r2SCAN+D4 predicts that AgBi3 intermetallic in Imm2, No. 44 has an E_form of 0.17 eV atom⁻¹. r2SCAN+rVV10 gives ordered AlSb0.5As0.5 in P-4m2, No. 115 a calculated density of 4.03 g/cm3, a ΔE vs. competing phases of 37 meV per atom and an energy of cohesion of 3.72 eV atom⁻¹. HSE06 with spin-orbit coupling where it matters, over all directions predicts that PbZrO4 in I41/a has an electron effective mass of 0.45 m0. r²SCAN gives Sc4Bi3Te (scandium bismuth telluride) in Pm-3m, No. 221 a net spin moment of 0.00 Bohr magnetons per atom. r²SCAN predicts that MnPtZn2 intermetallic in Pmmn, No. 59 has a compression modulus of 140 GPa. r²SCAN gives the (101) face of BaLa2PdO5 (barium lanthanum palladium oxide) in P4/mbm, No. 127 a valence band maximum below the vacuum level of 3.84 eV. r²SCAN gives Ga at an interstitial site in TaNi6Al intermetallic in P6_3/mmc, No. 194 (remark: with the framework broken) a Ga binding energy (one added atom) of -4.09 eV. r2SCAN+rVV10 gives NaCl-type PaAs a calculated density of 10.63 g/cm3, a ΔE vs. competing phases of -152 meV per atom, an energy of cohesion of 6.15 eV atom⁻¹ and a D(EF) of 0.80 per eV per atom. rev-vdW-DF2 predicts that Bi(NS2)8(AsF6)7F6 in C2/m, No. 12 has a volume of 16.1 A^3/atom. r²SCAN predicts that L12 Zr3Al(111) surface (remark: on (111), next to Zr) has a r2SCAN activation energy for dissociation of adsorbed H2O of 0.15 eV and an energy of the H2O dissociation transition state with the r2SCAN functional of -0.7 eV. r²SCAN predicts that the (21-31) face of Sc3Ni2 intermetallic in R-3, No. 148 (non-spin-polarized) has a surface energy σ of 1.39 J/m2. HSE06 gives Ga4SnSb2Se in I-42m, No. 121 a calculated minimum direct band gap of 0.58 eV and a calculated Eg (with SOC) of 0.44 eV. r²SCAN gives HfVP (hafnium vanadium phosphide) in Pnma, No. 62 an E_form of -1.17 eV atom⁻¹. r²SCAN gives CaY2Mg5 in Cmmm an E_form of -0.07 eV atom⁻¹. r2SCANh predicts that In31TiN32 (indium titanium nitride) in Pm-3m, No. 221 has a calculated density of 8.44 g/cm3 and a ΔE vs. competing phases of 195 meV per atom. r2SCAN+rVV10 gives Sc3CoC4 in Immm an E_form of -0.56 eV atom⁻¹.